three-N-backbonded Ga dangling bond plus OH near the interface between Si3N4 and the polar faces of Al0.25Ga0.75N, site in Al0.25Ga0.75N, distance to interface 1 = 0.6 Å, Al0.25Ga0.75N(0001) metal face next to Si3N4 by HISS (remark: one site in one model; shallow levels aren't counted; a lower structure may be missing; the passivant also bonds to other atoms; the carrier is trapped on other atoms nearby; its depth differs with its charge) → q(EF = E_VBM), Al0.25Ga0.75N 2 e, equilibrium charge state with EF at the conduction band edge of Al0.25Ga0.75N 0.00 e